First-principles data

With HSE06 ΔSCF, we obtain for a Si atom (bonded to 1 F at 1.58 Å and 3 O at 1.62 to 1.64 Å; bonded to the added F; 0.9 Å into the amorphous SiO2 from the interface) at an O vacancy with added 2 F (charge 0; at the interface) in a stack of simulation model 2 of a non-crystalline SiO2 layer over non-crystalline InGaZnO4 (remark: atoms' shifts narrowly missed their lab check; one small model of the interface; the frozen core made Si's shifts 12% too large in test molecules) a core-level Si 2p binding-energy shift (relative to the same atom without the defect) of 0.62 eV.
With PBEsol ΔSCF on HSE06 geometries, we obtain for a Si atom (bonded to 2 N at 1.64 to 1.66 Å and 1 Si at 2.26 Å; 1.7 Å from the defect's centre; 4.6 Å into the amorphous Si3N4 from the interface at the Ga face (0001) of GaN) at an N vacancy (charge +1; 5.1 Å into the amorphous Si3N4 from the interface at the Ga face (0001) of GaN) in a stack of Si3N4/GaN stack with interfaces on the polar GaN faces (remark: atoms' shifts narrowly missed their lab check; one small model of the interface; includes a wider rearrangement of the stack; atoms move off their sites; a lower structure may be missing; the frozen core made Si's shifts 12% too large in test molecules) a core-level Si 2p binding-energy shift (relative to the same atom without the defect) of -0.13 eV, an initial-state part of the Si 2p shift (relative to the same atom without the defect) of 0.42 eV and a final-state (screening) part of the Si 2p shift (relative to the same atom without the defect) of -0.55 eV.
Calculations on a Si atom (bonded to 2 O at 1.61 to 1.62 Å, 1 Cl at 2.04 Å and 1 Si at 2.36 Å; bonded to the added Cl; 0.8 Å into the Si from the interface) at a regular Si-Si bond with added Cl (charge 0; spin moment 1 μB; 1.0 Å into the Si from the interface) in a stack of SiO2 on (001) silicon (model 2) with r2SCAN ΔSCF on HSE06 geometries (remark: atoms' shifts narrowly missed their lab check; one small model of the interface; the mean of any spin-split line; the named bond stays whole, and another breaks; the frozen core made Si's shifts 12% too large in test molecules) yield a core-level Si 2p binding-energy shift (relative to the mean line inside the Si without the defect) of 2.51 eV.
Calculations on substitutional lanthanum on the aluminum site adjacent to substitutional silicon on the aluminum site in α-aluminum oxide (R-3c) (charge -1, atom: Si with 3 O at 1.69 to 1.72 Å, part of the defect) with r2SCAN ΔSCF (remark: such values missed their lab check; the frozen core may make Si's shifts 10 to 20% too large) yield a core-level Si 2p binding-energy shift (relative to Si on Al's site at charge +1) of -3.63 eV, an initial-state part of the Si 2p shift (relative to Si on Al's site at charge +1) of -3.55 eV and a final-state (screening) part of the Si 2p shift (relative to Si on Al's site at charge +1) of -0.08 eV.
Calculations on a Si atom (bonded to 3 O at 1.62 to 1.63 Å and 1 Si at 2.35 Å; 1.3 Å from the defect's centre; 5.1 Å into the amorphous SiO2 from the interface) at an O vacancy (charge 0; 4.4 Å into the amorphous SiO2 from the interface) in a stack of SiO2 layer on the 4H-SiC(11-20) surface with HSE06 ΔSCF (remark: atoms' shifts narrowly missed their lab check; one small model of the interface; the frozen core made Si's shifts 12% too large in test molecules) yield a core-level Si 2p binding-energy shift (relative to the same atom without the defect) of -0.49 eV.
With r2SCAN ΔSCF on HSE06 geometries, we obtain for a Si atom (bonded to 1 O at 1.66 Å and 3 Si at 2.38 to 2.47 Å; 2.0 Å from the defect's centre; 0.4 Å into the Si0.75Ge0.25 from the Si0.75Ge0.25/SiO2 interface at the channel's upper face) at an O vacancy with added F (charge -1; 0.6 Å into the amorphous SiO2 from the Si0.75Ge0.25/SiO2 interface at the channel's upper face) in a stack of HfO2/SiO2 dielectric stack on the (001) surface of Si0.75Ge0.25 constrained in plane to the Si lattice constant (remark: atoms' shifts narrowly missed their lab check; one small model of the interface; the alloy is an ordered stand-in; the frozen core made Si's shifts 12% too large in test molecules) a core-level Si 2p binding-energy shift (relative to the mean line inside the Si0.75Ge0.25 without the defect) of 0.59 eV.
With PBEsol ΔSCF on HSE06 geometries, we obtain for a Si atom (bonded to 3 N at 1.71 to 1.79 Å and 1 Se at 2.27 Å; bonded to the added Se; 2.1 Å into the amorphous Si3N4 from the interface at the metal face (0001) of Al0.25Ga0.75N) at an N dangling bond (backed by two Si and one Al) with Se in place of the N (charge 0; 1.4 Å into the amorphous Si3N4 from the interface at the metal face (0001) of Al0.25Ga0.75N) in a stack of Si3N4/Al0.25Ga0.75N stack with interfaces on the polar Al0.25Ga0.75N faces (remark: atoms' shifts narrowly missed their lab check; one small model of the interface; the frozen core made Si's shifts 12% too large in test molecules) a core-level Si 2p binding-energy shift (relative to the same atom without the defect) of -0.37 eV, an initial-state part of the Si 2p shift (relative to the same atom without the defect) of -0.12 eV and a final-state (screening) part of the Si 2p shift (relative to the same atom without the defect) of -0.25 eV.
With r2SCAN ΔSCF on HSE06 geometries, we obtain for a Si atom (bonded to 3 O at 1.67 to 1.71 Å; 2.2 Å from the defect's centre; 0.9 Å into the amorphous SiO2 from the interface) at an O vacancy with added 2 H (charge -2; 1.1 Å into the amorphous HfO2 from the interface) in a stack of amorphous HfO2 on amorphous SiO2 (remark: atoms' shifts narrowly missed their lab check; one small model of the interface; the frozen core made Si's shifts 12% too large in test molecules) a core-level Si 2p binding-energy shift (relative to the same atom without the defect) of -2.00 eV.